DFT results

compound & space group & system & method & remark & result \\
\hline
Ba2 F6 Fe1 Pb1 & P4/mmm & constrained to the Ba$_2$FePbO$_6$ lattice & HSE06 hybrid DFT & - & calculated E$_{gap}$ 0.0 eV \\
YScO3 & Pnma & -1% uniaxial strain along [001] & DFT (PBEsol) & - & mean atomic volume 12 A^3/atom \\
KNa2Bi & Pmmn & - & PET-MAD-S 1.6 (machine-learned potential) & - & softest optical mode frequency at q = 0 (negative if unstable) 50.76 cm^-1 \\
Ti1 Y5 Zn6 & Immm & - & DFT (PBEsol) & - & K$_0$ 73 GPa \\
Ga1 In2 P3 & Immm & - & MS-PBEl & doubtful: it includes the strain energy of another functional's geometry & formation energy per atom 0.1 eV atom⁻¹ \\
C$_8$H$_{10}$N$_2$ & P2$_1$/c & pressurized to 8 GPa & GW (G₀W₀@PBEsol) & - & calculated E$_{gap}$ 8.0 eV \\
AlBNAs & P3m1 & - & optB88-vdW & doubtful: it includes the strain energy of another functional's geometry & formation energy per atom -0.3 eV atom⁻¹ \\
Ag1 Co2 Cu2 In1 & P3m1 & - & DFT (PBEsol) & - & mean atomic volume 13 A^3/atom \\